Calculated properties

With LAK, we obtain for a lead substitutional on silver in K2AgCuTe2 (space group P-6m2, hexagonal) (1 out of 4) (remark: doubtful: the moment doesn't fit the electron count, so bands are partly filled on this k-mesh) a total magnetization of the cell of 0.778 μB and a largest atomic spin magnetic moment of 0.194 μB.

Calculations on Bi substituting for Mg in Mg2AgInS4 (space group I-42m) (1 in 10) with r2SCANh (remark: doubtful) yield a total magnetization of the cell of 1 μB.

Calculations on neutral thallium on the zinc site in LiTlZnSe2 (space group C2/m, monoclinic) (cell size N_atoms = 30) with r²SCAN yield a total magnetization of the cell of 0.989 μB and a largest atomic spin magnetic moment of 0.159 μB.

With GGA-PBEsol, we obtain for a niobium substitutional on aluminum in gahnite (zinc aluminate) (1 out of 8) a total magnetization of the cell of 1.984 μB and a largest atomic spin magnetic moment of 1.385 μB.

With SCAN, we obtain for an oxygen substitutional on fluorine (next to 1 Co and 2 Mg) in MgCoF4 (space group Cmmm, orthorhombic) (+1% equibiaxial strain parallel to (001), a {001} plane of the underlying tetragonal lattice, O doping level 6.25%) a total magnetization of the cell of 13 μB and a largest atomic spin magnetic moment of 3.030 μB.

Calculations on a calcium substitutional on palladium in L12 FePd3 (space group Pm-3m, cubic) (1 out of 24) with HSE (remark: doubtful) yield a total magnetization of the cell of 35.58 μB.

With GGA-PBEsol, we obtain for a bromine substitutional on nitrogen (site 2 of 2) in α-magnesium nitride (1 out of 16) (remark: doubtful) a total magnetization of the cell of 0.445 μB and a largest atomic spin magnetic moment of 0.005 μB.

Calculations on Se substituting for Ni in Ni2SiO4 (space group Fd-3m) (1 in 8) with r2SCAN+rVV10 yield a total magnetization of the cell of 14 μB and a largest atomic spin magnetic moment of 1.694 μB.

With GGA-PBEsol, we obtain for an arsenic substitutional on selenium in AgCd2GaSe4 (space group I-42m, tetragonal) (1 out of 16) (remark: doubtful) a total magnetization of the cell of 0.353 μB and a largest atomic spin magnetic moment of 0.070 μB.

With r2SCAN+D3(BJ)-ATM, we obtain for an indium substitutional on iridium in Ca4IrO6 (space group R-3c, rhombohedral) (1 out of 4) a total magnetization of the cell of 4 μB and a largest atomic spin magnetic moment of 0.676 μB.

Calculations on a phosphorus substitutional on sulfur (next to 1 Ca and 5 Sr) in Sr3CaS4 (space group Cmmm, orthorhombic) (1 out of 16) with LDA yield a total magnetization of the cell of 1 μB and a largest atomic spin magnetic moment of 0.670 μB.

Calculations on a neutral missing oxygen atom (next to 2 Ti) in Ba3Ti2SnO9 (space group Cmm2, orthorhombic) (cell size N_atoms = 30) with r2SCAN+D3(BJ) yield a total magnetization of the cell of 2 μB and a largest atomic spin magnetic moment of 0.264 μB.